First-principles data

At the r²SCAN+rVV10 level, Pb23FeSn8Te32 in Cm shows a net magnetization of 0.00 Bohr magnetons per atom.